Computed values

Pb$_6$ZrO$_8$ (1 0 0) surface (space group P2$_1$/c)
functional: r²SCAN
surface energy: 0.04 J/m²

Cs4Na2Y2(O2)F10 (space group Fmmm)
functional: HSE06
calculated least direct gap: 5.39 eV

Hf$_4$NiPt$_3$ (space group Pmm2)
functional: r²SCAN
density: 15.60 g/cm³
energy above competing phases: 15 meV/atom
cohesive energy: 6.92 eV/atom
states at Fermi level: 0.45 per eV per atom

SbP (space group Cmc2$_1$)
functional: HSE06, on the structure from r²SCAN+D4, of the electrons alone, at long wavelengths
birefringence in HSE06: 0.607
refractive index in HSE06: 3.988